At the DFT (r2SCAN) level, Ruddlesden-Popper ZrBa$_2$O$_4$ shows a hole conductivity effective mass (directional harmonic mean) of 1.591 mₑ.
According to hybrid DFT (HSE06), CoRuCaO$_6$ [P$\bar{3}$1m] has a theoretical E$_{gap}$ of 0.00 eV.
At the hybrid DFT (HSE06) level, AlAgSe$_2$ [P$\bar{4}$m2] shows a strong optical absorption onset E$_{onset}$ at 10 μm⁻¹ of 3.802 eV, a R at 589 nm of 19.15 %, a refractive index at a wavelength of 589 nm of 2.549, an extinction coefficient κ (λ = 589 nm) of 0.122, a refractive index at a wavelength of 193 nm of 2.346 and an extinction coefficient κ (λ = 193 nm) of 1.548. In experiments on AlAgSe2 (chalcopyrite, I-42d), the refractive index is 2.47.
According to PET-OMat-S (machine-learned potential), HgCuAgGeSe$_4$ [Aem2] has a volume per atom of 25.9 A^3/atom.
At the DFT (r2SCAN) level, Ta12Os3Ir [I4/mmm] shows a density of states within about 0.4 eV of the Fermi energy of 0.507 states/eV per atom.
According to HSE12, ordered InAs$_{0.875}$Sb$_{0.125}$ [P$\bar{4}$m2] (+2.4% (001) biaxial strain) has a theoretical E$_{gap}$ of 0.27 eV.
At the DFT (PBEsol) level, TiMn2Fe5 [I4/mmm] (remark: doubtful: it relaxed to a cell whose proportions differ from the given one's by over 8%) shows a magnetic moment of 0.57 Bohr magnetons per atom.
At the DFT (LDA) level, In$_2$NaI$_3$ [Immm] shows a m$_e$* of 0.32 mₑ.
At the r2SCAN+rVV10 level, Co3NiAl4 [P3m1] shows a density of 5.604 g/cm^3, an average nearest-neighbor distance of 2.490 Å, a unit-cell parameter a of 2.661 Å, a unit-cell parameter c of 16.59 Å and an average nearest-neighbor distance at the 12-coordinate Ni site of 2.562 Å.
At the DFT (PBEsol) level, TaNbN2 [Imm2] (remark: without LO-TO splitting) shows a highest phonon wavenumber at q = 0 (without LO–TO splitting) of 595 cm^-1.
At the rMS-RPBEl level, Al$_3$Cu$_2$Gd [P6/mmm] shows a density of states within about 0.2 eV of the Fermi energy of 0.263 states/eV per atom, a spin polarization near the Fermi level of -0.63 % and a maximum atom-resolved spin moment of 6.890 μB.
At the PBEsol+DMFT level, VRuCoIn [P4mm] shows a highest long-lived on-site d-electron moment in the paramagnetic (PM) phase of 0.682 μB, a largest instantaneous d-electron local moment of 1.804 μB and a QP mass enhancement of 1.830.
At the DFT (PBEsol) level, NiIrFeTa [Pmmm] shows a formation enthalpy of -0.40 eV/atom.
According to DFT (PBEsol), CdNa$_2$Br$_4$ [Cmmm] has a frequency of the lowest Γ-point optical mode (negative values denote imaginary frequencies) of 46.67 cm^-1, an average high-frequency dielectric constant of 3.229, a strong optical absorption onset E$_{onset}$ at 10 μm⁻¹ of 4.142 eV, a R at 589 nm of 10.88 %, a refractive index at a wavelength of 589 nm of 1.984 and an extinction coefficient κ (λ = 589 nm) of 0.000.
According to DFT (r2SCAN), Ca$_8$Te$_3$SeCl$_8$ [C2/m] has a volume per atom of 28.3 A^3/atom.
According to DFT (LDA), ZrTeSe$_4$ [C2/m] has a theoretical E$_{gap}$ of 0.58 eV.